{"formula": "BaSrLaTaO6", "sg": "No. 8", "xc": "r2SCAN+D3(BJ)", "mean electron mass [electron masses]": 0.92}
{"formula": "Rb4HICl2", "sg": "No. 65", "xc": "DFT-PBEsol", "remark": "doubtful", "mean electron mass [electron masses]": 0.82}
{"formula": "Cd2Sc3InO8", "sg": "No. 166", "xc": "DFT-PBEsol", "mean electron mass [electron masses]": 0.31}
{"formula": "MgSiF6", "sg": "Fm-3m", "xc": "DFT-r2SCAN", "mean electron mass [electron masses]": 0.58}
{"formula": "Cd5In2S8", "sg": "No. 119", "xc": "r2SCAN+D3(BJ)-ATM", "mean electron mass [electron masses]": 0.18}
{"formula": "In3AsO4", "sg": "No. 173", "xc": "DFT-PBEsol", "remark": "doubtful", "mean electron mass [electron masses]": 0.31}
{"formula": "Mg3HfTi2Ir3Ga3", "sg": "Imm2", "xc": "DFT-r2SCAN", "remark": "doubtful", "mean electron mass [electron masses]": 2.28}
{"formula": "Pb2Sn2HgS5", "sg": "Cm", "xc": "DFT-PBEsol", "mean electron mass [electron masses]": 0.25}
{"formula": "PtSiS", "sg": "No. 29", "xc": "DFT (LDA)", "mean electron mass [electron masses]": 0.26}
{"formula": "CsRbS", "sg": "R-3m", "xc": "DFT-HSE06", "mean electron mass [electron masses]": 0.36}
{"formula": "MgHgS2", "sg": "No. 160", "xc": "N12", "mean electron mass [electron masses]": 0.15}
{"formula": "CsHg2InSe4", "sg": "No. 23", "xc": "AM05", "mean electron mass [electron masses]": 0.31}
{"formula": "Li2InGaS3Se", "sg": "No. 1", "xc": "DFT-r2SCAN", "mean electron mass [electron masses]": 0.32}
{"formula": "CsTl2I3", "sg": "P-3m1", "xc": "WC", "mean electron mass [electron masses]": 0.38}
{"formula": "Ag2HgCl2Br2", "sg": "C2", "xc": "SCAN", "mean electron mass [electron masses]": 0.34}
{"formula": "Cd3Zn3Te5Se", "sg": "Cm", "xc": "rVV10", "mean electron mass [electron masses]": 0.37}
{"formula": "BeZn3SeTe2S", "sg": "No. 25", "xc": "DFT-HSE06", "mean electron mass [electron masses]": 0.20}
{"formula": "Ba2Pb2SbSe2Br", "sg": "No. 139", "xc": "DFT-HSE06", "mean electron mass [electron masses]": 0.19}
{"formula": "Ag2SeI4", "sg": "No. 87", "xc": "GFN1-xTB (tight binding)", "mean electron mass [electron masses]": 0.57}
{"formula": "SnTiS2Se2", "sg": "No. 5", "xc": "DFT-PBEsol", "remark": "doubtful", "mean electron mass [electron masses]": 1.34}
{"formula": "Cu2ZnBr4", "sg": "No. 111", "xc": "DFT-PBEsol", "mean electron mass [electron masses]": 0.23}
{"formula": "LiAlSe2", "sg": "No. 140", "xc": "DFT (LDA)", "mean electron mass [electron masses]": 0.21}
{"formula": "Ga5AlSb6", "sg": "No. 21", "xc": "DFT-PBEsol", "remark": "doubtful: the gap is so narrow that the bands may be inverted", "mean electron mass [electron masses]": 0.01}
{"formula": "AgAlGeSe2S2", "sg": "No. 5", "xc": "DFT-r2SCAN", "mean electron mass [electron masses]": 0.26}